Calculated properties

Calculations on a neutral barium monovacancy (V_Ba) in scheelite-type WBaO₄ (simulation box of 24 atoms) with DFT (PBE) yield an average outward movement of the atoms coordinating the defect site of 0.216 Å and a maximum change in position of a host atom of 0.740 Å.

Calculations on a (010) slab of orthorhombic Ni₃Pd₂PtSi₃ (Amm2) (5.3 Å thick) with PET-OMAD-S (machine-learned potential) yield a surface energy σ of 1.96 J/m2.

Calculations on a (001) thin film of MnSe (thickness ≈ 8 Å) with DFT (PBEsol) (remark: not the ground state) yield a cell parameter a of 3.703 Å, an average nearest-neighbor distance of 2.600 Å and a geometric thickness (center to center of the outermost atoms) of 5.607 Å.

Experimentally, SnO (P4/nmm) has an electron affinity of 3.8 eV (printed film about 4 nm thick, UPS). Calculations on a sheet of α-SnO (P4/nmm) (4 layers) with r²SCAN+D3(BJ) yield an electron affinity χ of 3.87 eV.